Simulation summary

[GGA-PBEsol] CHfNTi (space group #99), boron incorporated on the carbon sublattice (B_C) (site 1 of 3), 1 in every 12 substituted: substitution energy = 1.16 eV
[GGA-PBEsol] wurtzite cadmium(II) telluride (space group #186), gallium incorporated on the cadmium sublattice (Ga_Cd), 1 in every 18 substituted (remark: doubtful): substitution energy = 0.86 eV
[GGA-PBEsol] γ-titanium monoaluminide, gallium incorporated on the aluminum sublattice (Ga_Al), 1 in every 16 substituted: substitution energy = -0.23 eV
[GGA-PBEsol] Cu6Pd6Y (space group #12), indium incorporated on the palladium sublattice (In_Pd) (site 3 of 3), 1 in every 12 substituted: substitution energy = -0.22 eV
[HSE] As3In4Sb (space group #1), selenium incorporated on the antimony sublattice (Se_Sb), 1 in every 4 substituted (remark: doubtful: it includes the strain energy of another functional's geometry): substitution energy = -0.29 eV
[r²SCAN] BiNaO6Zr2 (space group #146), sulfur incorporated on the oxygen sublattice (S_O) (4-fold site), 1 in every 18 substituted: substitution energy = 2.86 eV
[MACE-MPA-0 (machine-learned potential)] CoIr2V (space group #123), titanium incorporated on the vanadium sublattice (Ti_V), 1 in every 8 substituted: substitution energy = -0.85 eV
[vdW-DF2] AgHf3Mn2 (space group #123), zinc incorporated on the silver sublattice (Zn_Ag), 1 in every 4 substituted: substitution energy = -0.02 eV
[r²SCAN] Sr2LaRh4Sb3 (space group C222), Ru substituting for Rh (site 1 of 3), 1 in 12 (remark: doubtful: it includes the strain energy of another functional's geometry): substitution energy = 0.70 eV
[HSE] RuTa2 (space group #164), titanium incorporated on the tantalum sublattice (Ti_Ta) (next to 5 Ru and 3 Ta), 1 in every 24 substituted: substitution energy = -0.36 eV
[HSE] tellurium (space group #152), substitutional copper (Cu_Te), 1 in every 27 substituted (remark: doubtful: it includes the strain energy of another functional's geometry): substitution energy = 0.96 eV
[r²SCAN] AlAs4Ga2In (space group #25), silicon incorporated on the gallium sublattice (Si_Ga) (site 1 of 2), 1 in every 8 substituted (remark: doubtful): substitution energy = 1.67 eV